DFT results

When In2Ga2AlSb5 [C2221] is calculated with HSE, the crystal density is 5.323 g/cm³, the ⟨dNN⟩ is 2.702 Å, the a is 6.302 Å, the b-axis lattice constant is 31.57 Å and the lattice constant c is 6.302 Å.
When CaV7O12 [Im-3] is calculated with GGA-PBEsol, the crystal density is 4.897 g/cm³, the ⟨dNN⟩ is 1.987 Å, the a is 7.363 Å and the avg. 1NN shell distance (V site) is 1.954 Å.